DFT results

Crystal	Space group	Case	Method	Remark	Result
lanthanum palladium arsenide La₂PdAs	Cmcm	(001) face, 8.7 Å film	HSEsol	-	N(E) within ~0.2 eV of EF 0.669 states/eV per atom
intermetallic Mg₃IrAu₂	P4/mmm	-	GGA-PBEsol	-	N(E) within ~0.2 eV of EF 0.299 states/eV per atom
AuCu	R-3m	(11-20) surface, 12.7 Å film	r²SCAN+SOC	-	N(E) within ~0.2 eV of EF 0.318 states/eV per atom
intermetallic AuCu₂In₄	C2/m	-	GGA-PBEsol	-	N(E) within ~0.2 eV of EF 0.370 states/eV per atom; Hill-averaged shear modulus GH 27.33 GPa; VRH-averaged elastic modulus E 73.68 GPa; Poisson's ratio νH in the Hill approximation 0.348; longitudinal sound velocity vl (polycrystalline) 3.570 km s⁻¹; polycrystalline transverse sound velocity 1.723 km s⁻¹
intermetallic Rh₄Ni₅	I4/mmm	-	r2SCAN meta-GGA	-	N(E) within ~0.2 eV of EF 0.936 states/eV per atom; spin polarisation in the vicinity of the Fermi level -28.28 %; maximum local spin moment 0.912 μ_B
gold nickel antimonide AuNiSb	F-43m	(110) face, 10.6 Å film	GGA-PBEsol	doubtful	N(E) within ~0.2 eV of EF 0.644 states/eV per atom
HfSnSSe₃	Pm	-	r²SCAN+rVV10	-	N(E) within ~0.2 eV of EF 0.143 states/eV per atom
intermetallic Ru₂Co₃	-	(001)-oriented slab, about 13 Å thick ({110} on the underlying cubic axes)	PBEsol+SOC	-	N(E) within ~0.2 eV of EF 1.505 states/eV per atom; maximum local spin moment 1.421 μ_B; maximum on-site orbital magnetic moment (absolute value) 0.072 μ_B
intermetallic CaNiGa₂	Cmcm	(110) face, 11.2 Å film	vdW-DF	-	N(E) within ~0.2 eV of EF 0.521 states/eV per atom
titanium palladium nitride Ti₂PdN	R-3m	(11-20) face, 4.4 Å film	r²SCAN+D3(BJ)	-	N(E) within ~0.2 eV of EF 0.746 states/eV per atom
NiTa2Se6	C2/m	sheet, 2 layers	rVV10	-	N(E) within ~0.2 eV of EF 0.199 states/eV per atom
intermetallic RuNi₅Al₆	Cmmm	(010) face, 6.1 Å film	r2SCAN meta-GGA	-	N(E) within ~0.2 eV of EF 0.473 states/eV per atom